Computed values

With hybrid DFT (HSE06), we obtain for a near-interface Si vacancy in Al₂O₃/Si(001) (at a depth of 4.6 Å in the Si from interface 1, between its upper (001) surface and Al₂O₃, site bound to 4 Si) (remark: one site in one model; one charge is only metastable; a nearby site is lower; a lower state of another sort isn't counted; includes a wider rearrangement of the stack; not converged with the cell's size; this method missed its lab check) a Fermi energy relative to the Si VBM at which charge states +1 and 0 are equally stable of -0.15 eV, an Ec − E(+1/0), Si of 1.28 eV, a Fermi level above the amorphous Al₂O₃ VBM at which charge states +1 and 0 have equal formation energy of 2.05 eV and a conduction band minimum of amorphous Al₂O₃ minus the (+1/0) charge transition level of 3.39 eV.

With DFT (r2SCAN), we obtain for In₄NiCa [Cmcm] (remark: not checked against measurements) a Ca s contribution to the projected density of states at the Fermi level of 1 %, a Ca d-orbital share of the PDOS at EF of 5 %, a Ni s contribution to the projected density of states at the Fermi level of 1 %, a Ni p-orbital share of the PDOS at EF of 1 %, a Ni d-orbital share of the PDOS at EF of 18 % and an In s contribution to the projected density of states at the Fermi level of 14 %.

Calculations on the carbon–silicon complex (CB–SiB) in hexagonal BN (C1-symmetric configuration, charge 0, at the experimental lattice) with DFT-PBEsol yield a d_min(C–N) at the defect of 1.327 Å.

Calculations on the zinc–vacancy complex (ZnGa–VN) in GaN (overall spin moment 1 μB when the defect charge is +1, 0 μB when it is 0) with DFT (r2SCAN) (remark: one charge is never the lowest (negative U)) yield an offset ΔQ of the potential energy curve minima for charge states +1 and 0 of 3.49 amu^½ Å and a largest single-atom relaxation between charge states +1 and 0 of 0.24 Å.

Calculations on Ga segregant at the N-terminated Cu(111)/WC-type TaN(0001) coincidence interface (one solute atom per 0.66 nm², with TaN strained -0.6% and -0.6% to fit a 4:3 surface-cell match at 30° rotation) with DFT (r2SCAN) (remark: not checked against measurements; an idealized interface, with no sites tried inside the TaN) yield a minimum segregation energy over all sites, relative to a substitutional site in bulk Cu (negative if bound) of -0.04 eV.

With ωB97M-V/SMD//B3LYP-D4, we obtain for the first activated complex formed as H₃PO₄ splits the germanium–oxygen bond of GeH(SiH₃)₂-OH (a cluster mimicking SiGe) in aqueous solution (3 further explicit waters, etchant at 1 mol/L, associative path; at this point: Ge-O forms and H transfer) a Wiberg bond index of the Ge–O bond to the leaving group of 0.53, a q_IAO(central Ge) of 0.45 e, a partial charge on the leaving oxygen from intrinsic atomic orbital analysis of -0.79 e and a Wiberg bond order (WBO) of the forming germanium–oxygen bond of 0.17.

With r2SCAN on PBEsol geometries, we obtain for randomly distributed substitutional Zn on Si sites in NiSi [Pnma] (defect-to-lattice-site ratio 3.1:100, corresponding to 6% of the silicon positions) an approximate percentage of the projected density of states at EF on Ni atoms of 81 %, an approximate percentage of the projected density of states at EF on Si atoms of 18 % and an approximate percentage of the projected density of states at EF on Zn atoms of 1 %.

Calculations on a Ga atom (bonded to 5 O; to 4 O without the defect; 2.76 Å from the defect) at an O vacancy holding one H (charge -1; as H on metal; the missing O was bonded to 2 In and 1 Zn; nearest metals In at 1.5 Å, In at 1.8 Å, Zn at 2.1 Å, Ga at 3.3 Å and Zn at 3.5 Å) in amorphous InGaZnO4 of low density (5.24 g/cm³) with DFT (r2SCAN) (remark: not checked against measurements; a learned potential made the glass; it may ionize in a larger cell; metals trap two of the electrons, and in HSE06 such forms are almost never as stable as charge +1; without the cell's charged background, about 0.2 eV higher per unit of positive charge; with the core hole its sign may differ) yield an initial-state ΔBE(Ga 1s) vs. the Ga mean in the defect-free film of -0.02 eV and a Ga 1s binding energy shift in the initial-state approximation, relative to the same atom without the defect of -0.03 eV.

With RPBE on r2SCAN geometries, we obtain for vacancy-assisted cobalt migration in NbSi₂ [P6₂22] (Nb-site substitutional–vacancy pair, vacancy also on the Nb site) (remark: not checked against measurements; an upper bound; activation energies built on it missed their lab check) a diffusion barrier along [001] of 4.45 eV, an upper bound on the barrier to 3D long-range migration, Em of 4.59 eV and an energy of the highest solute–vacancy exchange transition state above the lowest-energy solute–vacancy pair of 3.15 eV.

Calculations on the reaction Si-O + HBr → Si-Br + H-O of one molecule with one Si-O bond in regular-density glassy SiO₂ (structure created by bond switching) (single typical site: bond length 1.6 Å, Si under attack with 4 O neighbors, departing O with 2 Si neighbors and a bond angle of 147°) with r2SCAN on r2SCAN+rVV10 geometries (remark: the same calculation in r2SCAN+rVV10 missed its lab check on reaction energies; the glass is a bond-switching model; the attacked bond doesn't fully break) yield a product-state energy with the free molecule plus empty glass as the zero of energy (negative = more stable) of 1.86 eV.

Calculations on a regular Si atom (as a self-trapping site) near the interface of amorphous HfO2 on amorphous SiO2 (2.2 Å into the amorphous SiO2 from interface 1, at a site bonded to 4 O, Fermi level at the VBM of amorphous HfO2) with HISS (remark: one site in one model; not checked against measurements) yield a formation energy from the neutral site as built, charge 0 of 0.00 eV, a formation energy from the neutral site as built, charge -1 of 6.53 eV and a formation energy from the neutral site as built, charge -2 of 12.67 eV.

With LC-ωPBE-D3(BJ)/SMD//B3LYP-D4, we obtain for Si-H bond breaking of Si(GeH₃)₃-H, modeling SiGe, through acid hydrolysis with H₃O⁺ in aqueous medium (adduct-free direct pathway, 1 M etchant, 3 added explicit waters) (remark: this method missed its lab check; probably too high, as the hydronium must stay beside the bond) a free energy of activation ΔG_act (25 °C, max. rise from reactants or any prior minimum) of 140.1 kJ mol⁻¹ and a base-10 logarithm of the per-bond Eyring rate in s⁻¹ at 25 °C and an etchant concentration of 1 mol L⁻¹ of -11.7.

With RPBE on r2SCAN geometries, we obtain for one impact of a neutral 50 eV Ar atom on clean Si(100)-p(2×2) asymmetric-dimer surface after addition of 13.5 F/nm² (incident at 30° from the normal, on a line that passes 1.53 Å from F 1.0 Å above the top and 1.74 Å from F 0.9 Å above the top, slab at 0 K, at the moment of the greatest force on the projectile) (remark: not checked against measurements; one trajectory, not a mean) a potential energy change ΔE_pot from the resting slab and far-off projectile of 18.72 eV.

Calculations on a free-standing (001) film of 6 cation layers cut from α-PbO2-type (Pbcn) GeO2 (indexed on a 4.3 × 5.3 × 4.8 Å cell, 2×1 cell, with 2 H2O taken up on each face per 46 Å² cell) with one-shot HSE06 on r2SCAN+rVV10 orbitals and geometries (remark: not checked against measurements; sensitive to the arrangement of H; the k-mesh can miss a band edge) yield a depth of the bulk conduction band minimum below the mean vacuum level of the two faces of 4.52 eV.

With rev-vdW-DF2, we obtain for the reaction CH4* → CH3* + H* on Ru/Si-terminated CsCl-type RuSi(110) precovered with 8.2 CH3 per nm² (surface cell area 0.97 nm²) (remark: this method missed its lab check on clean surfaces' barriers; the barrier may be too high, as the path starts above the reactants' lowest state; the surface itself rearranges; the layer rearranges into a higher form than its reference, and a lower one may exist) a transition-state energy relative to the gas-phase reactant of 1.85 eV and a transition-state destabilization relative to the clean surface, both energies referenced to the gas (positive = less stable) of 0.97 eV.

With optB86b-vdW on r2SCAN geometries, we obtain for Hf dissolved in TiN [Fm3̄m] (rich limits from the elemental reference phases or the onset of spontaneous vacancy formation, neglecting secondary compound phases) (remark: the same calculation in r2SCAN missed its lab check) an equilibrium activation energy for diffusion by the Ti vacancy mechanism, relative to its most stable site (Ti-rich limit) of 7.02 eV and an activation energy for Ti-vacancy-mediated diffusion at equilibrium under N-rich conditions, referenced to the most stable site of 4.50 eV.